DFT results

Q: What does DFT (r2SCAN) give for MoReS2Se2 [P3m1] (remark: doubtful: it includes the strain energy of another functional's geometry)?
A: The ΔHf is -0.52 eV atom⁻¹.

Q: What does MACE-MPA-0 (machine-learned potential) give for CoAg [Cmmm]?
A: The ΔHf is 0.49 eV atom⁻¹.

Task: estimate the DFT (r2SCAN) result for MgCd5S3Se3 [P3m1] (remark: doubtful: it includes the strain energy of another functional's geometry).
Answer: ΔHf -0.90 eV atom⁻¹

Task: estimate the DFT (LDA) result for SnSiGeO6 [P2].
Answer: ΔHf -2.15 eV atom⁻¹

Q: What does MACE-MPA-0 (machine-learned potential) give for Pb2RuSnO6 [C2/m]?
A: The ΔHf is -1.29 eV atom⁻¹.

Task: estimate the RPBE result for nickel germanide [P2_13] (remark: doubtful: it includes the strain energy of another functional's geometry).
Answer: ΔHf -0.11 eV atom⁻¹

Task: estimate the DFT (r2SCAN) result for CoNiCuAl3 [Amm2].
Answer: ΔHf -0.49 eV atom⁻¹

Q: What does DFT (PBE) give for Sm4Co4Si5As2 [I4/mmm]?
A: The ΔHf is -0.59 eV atom⁻¹.

Task: estimate the DFT (r2SCAN) result for BaGeCO [P3m1].
Answer: ΔHf 0.21 eV atom⁻¹

Task: estimate the DFT (LDA) result for LaHfPt2 [Amm2].
Answer: ΔHf -0.98 eV atom⁻¹

Q: What does DFT (LDA) give for Zn2SeTe [P3m1]?
A: The ΔHf is -0.50 eV atom⁻¹.

In experiments on WSi2 (I4/mmm), the formation enthalpy is -22.168 kcal/mol, or -0.32043 eV/atom (298 K).
Q: What does DFT (PBEsol) give for tungsten disilicide [Fm-3m]?
A: The ΔHf is 0.48 eV atom⁻¹.

Task: estimate the RPBE result for MnGeSSe [Pmn2_1] (remark: doubtful: it includes the strain energy of another functional's geometry).
Answer: ΔHf -0.26 eV atom⁻¹

Task: estimate the PET-OMAD-S (machine-learned potential) result for Ca4CCl4 [I4/mmm].
Answer: ΔHf -1.57 eV atom⁻¹

Q: What does DFT (PBEsol) give for In3NPAs [P3m1] (remark: doubtful: it includes the strain energy of another functional's geometry)?
A: The ΔHf is 0.05 eV atom⁻¹.

Q: What does MACE-MPA-0 (machine-learned potential) give for SnGeSi6 [P-42m]?
A: The ΔHf is 0.08 eV atom⁻¹.

Q: What does PET-OMAD-S (machine-learned potential) give for SnGeTe2 [Imma]?
A: The ΔHf is -0.18 eV atom⁻¹.

Q: What does DFT (PBEsol) give for HfZr3O8 [I-42m]?
A: The ΔHf is -3.57 eV atom⁻¹.

Q: What does DFT (PBEsol) give for Al2SbP [Ima2]?
A: The ΔHf is -0.26 eV atom⁻¹.

Q: What does DFT (PBE) give for Co2RuO4 [Imma]?
A: The ΔHf is -0.86 eV atom⁻¹.

Task: estimate the rev-vdW-DF2 result for Ta6AlSnC4 [P-6m2] (remark: doubtful: it includes the strain energy of another functional's geometry).
Answer: ΔHf -0.57 eV atom⁻¹

Task: estimate the DFT (r2SCAN) result for Ta5VC2N4 [Cm] (remark: doubtful: it includes the strain energy of another functional's geometry).
Answer: ΔHf -1.03 eV atom⁻¹

Q: What does PET-MAD-S 1.6 (machine-learned potential) give for ScB2N3 [P3m1] (remark: doubtful: it includes the strain energy of another functional's geometry)?
A: The ΔHf is -0.71 eV atom⁻¹.

Task: estimate the DFT (PBE) result for CuAl2-type CrSb2 [I4/mcm] (spins ferromagnetic).
Answer: ΔHf 0.15 eV atom⁻¹